Computed values

As measured, CdTe (F-43m) has an electronic permittivity of 7.3 (single crystal, 293 K, polished on pitch, infrared reflectivity) and a refractive index of 2.75 (below the absorption edge). SOGGA11 predicts that CdTe (cadmium telluride) [No. 136] has an average high-frequency dielectric constant of 6.031 and a long-wavelength refractive index n∞ averaged over polarisation directions of 2.456.
r2SCAN+D3(BJ) gives MgZnCdSeTe2 [No. 5] an average high-frequency dielectric constant of 6.391 and a long-wavelength refractive index n∞ averaged over polarisation directions of 2.528.
PBEsol predicts that Ca2Zn2O2SeTe [No. 156] (remark: doubtful) has an average high-frequency dielectric constant of 6.093, an average lattice thermal conductivity at 300 K of 3.734 W/mK, a κL (⊥ c, 300 K) of 4.508 W/mK, a c-axis lattice thermal conductivity at 300 K of 2.187 W/mK, an average lattice thermal conductivity of the isotopically pure crystal at 300 K of 3.807 W/mK and a long-wavelength refractive index n∞ averaged over polarisation directions of 2.469.
SG4 gives KHfF5 [No. 71] an average high-frequency dielectric constant of 1.888 and a long-wavelength refractive index n∞ averaged over polarisation directions of 1.374.
r2SCAN gives Rb2Li2ZrTe4 [No. 21] an average high-frequency dielectric constant of 4.437 and a long-wavelength refractive index n∞ averaged over polarisation directions of 2.107.
PBEsol predicts that SrCuH3 [No. 36] (remark: doubtful) has an average high-frequency dielectric constant of 6.592 and a long-wavelength refractive index n∞ averaged over polarisation directions of 2.567.
PBEsol+U gives Pb2HfTiO6 [No. 8] an average high-frequency dielectric constant of 6.538 and a long-wavelength refractive index n∞ averaged over polarisation directions of 2.557.
r2SCAN predicts that Fr3YF6 [I4/m] has an average high-frequency dielectric constant of 2.280, a long-wavelength refractive index n∞ averaged over polarisation directions of 1.510 and an extraordinary minus ordinary refractive index of 0.012.
PBEsol gives In2SeBr4 [No. 139] (remark: doubtful) an average high-frequency dielectric constant of 6.118 and a long-wavelength refractive index n∞ averaged over polarisation directions of 2.473.
EV93 gives CsRbAuP [No. 40] (remark: doubtful) an average high-frequency dielectric constant of 5.990 and a long-wavelength refractive index n∞ averaged over polarisation directions of 2.447.
PBEsol predicts that Sn2SeS3 [R-3m] (-1.2% biaxial strain in the (0001) plane) (remark: doubtful) has an average high-frequency dielectric constant of 8.111 and a long-wavelength refractive index n∞ averaged over polarisation directions of 2.848.
PBEsol gives SrCuAgSiSSe3 [No. 1] (remark: doubtful) an average high-frequency dielectric constant of 8.409 and a long-wavelength refractive index n∞ averaged over polarisation directions of 2.900.